Calculated properties

La2O3 (P-3m1), Cu migration by the interstitial mechanism, hexagonal, charge +2, unpaired electrons: 1 / DFT (r2SCAN) (remark: The lowest form's or the saddle's largest moves, in the smaller cell and then in HSE06, add up to over 0.8 Å, so HSE06's value is less sure) / migration barrier in the (0 0 1) plane: 0.60 eV / upper bound for the barrier height of long-range 3-D migration: 1.51 eV
wurtzite beryllium oxide, interstitial Ti diffusion, net charge +4 / DFT (r2SCAN) (remark: In r2SCAN another form that isn't compact lies up to 0.1 eV below the one that the barrier counts from) / migration barrier in the (0 0 1) plane: 2.04 eV / upper bound for the barrier height of long-range 3-D migration: 2.20 eV
zinc-blende gallium phosphide, interstitial Au diffusion, singly negative / RPA+ on HSE06's orbitals (remark: HSE06's gap at that k-point is only 0.35 eV in one structure, and the RPA is unsure at small gaps; HSE06's own value at that k-point differs by 0.38 eV from that with the cell's usual sampling, so the defect's levels disperse or its state differs) / 3D migration barrier: 1.16 eV
monoclinic zirconia, interstitial Hf diffusion, doubly positive / DFT (r2SCAN) / migration energy (E_m) parallel to [1 0 0]: 2.44 eV / upper limit on E_mig for (0 1 0) in-plane diffusion: 2.55 eV / upper bound for the barrier height of long-range 3-D migration: 2.85 eV
rutile titanium dioxide, Ti-vacancy-assisted migration of Ti-site Ge, net charge -4 / RPA+ on r2SCAN's orbitals (remark: this method missed its lab check) / energy barrier to migration along [0 0 1]: 1.71 eV
Ca2Bi2O7 (Imma), interstitial Ca diffusion, ion charge: 2, path: the easiest / r2SCAN on a learned potential's paths / migration barrier E_m: 0.40 eV
zinc-blende ZnS, interstitial B diffusion, singly negative / DFT (r2SCAN) / 3D migration barrier: 0.70 eV
θ-alumina, interstitial F diffusion, singly negative / DFT (r2SCAN) (remark: this method missed its lab check) / energy barrier to migration along [0 1 0]: 0.69 eV
3C-silicon carbide, interstitial Ge diffusion, net charge +4 / DFT (r2SCAN) (remark: this method missed its lab check) / 3D migration barrier: 4.03 eV
zinc-blende aluminum arsenide, interstitial Zn diffusion, doubly positive / DFT (r2SCAN) / 3D migration barrier: 0.59 eV
Si3N4 (P63/m), Pt migration by the interstitial mechanism, β-phase, charge 0 / hybrid DFT (HSE06) / migration energy (E_m) parallel to [0 0 1]: 0.48 eV
ZnO, Sn migration by the interstitial mechanism, wurtzite, charge +4 / hybrid DFT (HSE06) (remark: r2SCAN's barrier changed by +0.32 eV from the smaller supercell to the larger, so it may not be converged in the cell's size; In r2SCAN another form that isn't compact lies up to 0.3 eV below the one that the barrier counts from; this method missed its lab check) / migration barrier in the (0 0 1) plane: 1.75 eV